Calculated properties

Q: What does a model fitted to full electron-phonon transport (PBEsol, on bands fitted to HSE06's) give for AgZn2AlO4 (I-42m, #121) (carriers: electrons)?
A: The best power factor with electrons, as a mean over directions, by a model fitted to full matrix elements is 3.3 μW/(cm K²).